Simulation summary

Cu1 La1 Rh1 Sn2 (P4/nmm) | DFT (r2SCAN) | real part of the dielectric constant at a wavelength of 633 nm -2.3 | imaginary part of the dielectric function at 633 nm 20
Ge1 P2 Sc6 Te3 (C2/m) | DFT (r2SCAN) | calculated band gap in the presence of spin-orbit coupling 0.00 eV
LaHf2Sn (Cmcm) | DFT (r2SCAN) | DOS at the Fermi level 0.54 per eV per atom
Pd2ZrGa (Pmmn) | DFT (r2SCAN) | magnitude of the Zr quadrupole coupling constant 9.61 MHz | highest Zr NQR frequency 2.88 MHz | gallium electric field gradient (Vzz) -3.32 ×10²¹ V/m² | quadrupole asymmetry parameter for gallium 0.04 | magnitude of the Ga quadrupole coupling constant 13.7 MHz | highest Ga NQR frequency 6.86 MHz
Al4 Au1 Sc5 (P4/mmm) | DFT (r2SCAN) | plasma frequency 3.02 eV | r.m.s. Fermi speed 3.74 ×10⁵ m/s | electrical resistivity times electron MFP 21.9 ×10⁻¹⁶ Ω m² | minimum unscreened plasma frequency 1.67 eV | ħω_p (max) 3.51 eV | best-axis ρλ 16.2 ×10⁻¹⁶ Ω m²
Al1 Sr2 Zn1 (Amm2) | DFT (r2SCAN) | colour parameter L* 72 | a* value 10 | b* (CIELAB color) -7 | chroma (C*ab) 12
Ga3 Ir1 Mg2 (R-3m) | DFT (r2SCAN) | volume per atom 16.4 Å³ per atom
F6 H1 Sb1 (C2/m) | r2SCAN+rVV10 | calculated smallest direct gap 5.53 eV | calculated band gap in the presence of spin-orbit coupling 5.26 eV